Simulation summary

According to an optimally tuned hybrid (PBE-based), MgSiO3 in R32 has a computed excess of the least direct gap over the band gap, by the optimally tuned hybrid of 0.18 eV, a tuned share of exact exchange at short range of 33.3 % and a spread of the Wannier function that it's tuned on of 0.81 Å².
At the an optimally tuned hybrid (PBE-based) level, KCN (potassium cyanide) in #5 shows a computed excess of the least direct gap over the band gap, by the optimally tuned hybrid of 0.00 eV, a tuned share of exact exchange at short range of 39.4 % and a spread of the Wannier function that it's tuned on of 2.77 Å².
According to an optimally tuned hybrid (PBE-based, with a spin-orbit correction), defect chalcopyrite zinc gallium selenide has a computed excess of the least direct gap over the band gap, by the optimally tuned hybrid of 0.00 eV.
According to an optimally tuned hybrid (PBE-based, with a spin-orbit correction), K8Ag2MoS8 in C2 has a computed excess of the least direct gap over the band gap, by the optimally tuned hybrid of 0.03 eV.
At the an optimally tuned hybrid (PBE-based, with a spin-orbit correction) level, alpha-SnSe in Pnma shows a computed excess of the least direct gap over the band gap, by the optimally tuned hybrid of 0.16 eV.